Within r²SCAN, CdCr4Se8 in F-43m is found to have a Cd 4d partial density of states at the Fermi level per eV per Cd atom of 0.011, a Cr 3d partial density of states at the Fermi level per eV per Cr atom of 0.18 and a Se 4p partial density of states at the Fermi level per eV per Se atom of 0.21. BaFe4O7 in P63/m was studied in HSE, where its calculated smallest valence-to-conduction band separation at the same k-point equals 3.40 eV. Within r2SCAN shifted to the HSE06 gap, NaPrW2O8 in C2/m (remark: 4f levels left out) is found to have an E_onset (direct absorption, α = 1/μm) of 5.42 eV, a calculated absorption threshold measured from the band-gap energy of 0.21 eV, an E_onset (direct absorption, α = 10/μm) of 5.57 eV, a direct contribution to the absorption coefficient at 589 nm of 0.00 per μm and a theoretical maximum power conversion efficiency of a 0.5 μm thick solar cell from direct absorption of 0.0 %. Within r2SCAN+rVV10 shifted to the HSE06 gap, fluorite-type SrCl2 in Fm-3m is found to have a static index of refraction (electronic only) of 1.69, an ε∞ of 2.87, a RI at 589 nm of 1.71, an Abbe coefficient of 50, an E_onset (direct absorption, α = 1/μm) of 7.16 eV and a calculated absorption threshold measured from the band-gap energy of 0.50 eV. Experiment gives SrCl2 (Fm-3m) a refractive index of 1.6 and an electronic permittivity of 2.72 (fluorite). Within r²SCAN, Mg2TiZn3 in P4/mmm is found to have a Ti quadrupolar coupling magnitude of 22.2 MHz and a maximum titanium nuclear quadrupole resonance (NQR) frequency of 4.76 MHz. Ba2GaIn4Zn3 in P-4m2 was studied in r²SCAN, where its CIE L* equals 79, its a* equals 3, its CIE b* equals -3 and its C* equals 4. NiMoO(PO4)2 in Pnma was studied in r2SCAN+U, where its density of states effective mass for electrons equals 6.6 m_0, its conduction band effective density of states Nc at 300 K equals 4.3e+20 per cm³, its separation between the lowest conduction band and the next one of the same spin equals 0.00 eV, its energy of the opposite-spin conduction band minimum above the CBM equals 0.10 eV, its hole mass equals 4.7 m_0 and its m*_DOS,h equals 5.0 m_0. Within r²SCAN, Ca6OPt2 in P2_1/c is found to have a nearest-neighbour Ca–O distance of 2.37 angstrom and a nearest-neighbour Ca–Pt distance of 2.85 angstrom.